Calculated properties

compound	space group	theory	remark	result
CoS4ScV	No. 74	r²SCAN+rVV10	-	largest atomic moment 2.31 μB; magnetisation 0.09 T; size of the spin polarisation at Fermi level 100 %; lead of parallel spins over the best other order -86 meV per magnetic atom
LiCa6Ni3O12	P1	r2SCAN meta-GGA	the magnetic order is undecided	largest atomic moment 0.83 μB; magnetisation 0.05 T; lead of parallel spins over the best other order 0.0 meV per magnetic atom
La2VTe5	Pm	r²SCAN+rVV10	-	largest atomic moment 2.33 μB; magnetisation 0.00 T; size of the spin polarisation at Fermi level 0.00 %; lead of parallel spins over the best other order -31 meV per magnetic atom
HfMnN	No. 11	r2SCAN meta-GGA	-	largest atomic moment 3.21 μB; magnetisation 0.00 T; size of the spin polarisation at Fermi level 0.00 %; lead of parallel spins over the best other order -11.9 meV per magnetic atom